Simulation summary

LiGaSnSe4 [I-4] / r2SCAN with spin-orbit coupling / r2SCAN+SOC band gap: 2.02 eV